Crystal & Space group & Case & Functional & Mean nearest-neighbor separation [angstrom] & Geometric slab thickness excluding atomic radii [angstrom] & Shortest interatomic distance [angstrom] \\
\hline
RhPdNiAl(1 1 0) & F-43m & 4.2-Å-thick slab & DFT (PBEsol) & 2.481 & 2.227 & 2.457 \\
YbCu2Si2(1 0 0) & I4/mmm & 3.9-Å-thick slab & DFT (r2SCAN) & 2.431 & 2.210 & 2.324 \\
WRuNi2 & I-4m2 & (100) surface, 7.4 Å film & DFT (r2SCAN) & 2.492 & 5.642 & 2.448 \\
LaFeSi2 & Cmcm & (001) surface, 10.0 Å film & DFT (PBEsol) & 2.457 & 8.250 & 2.218 \\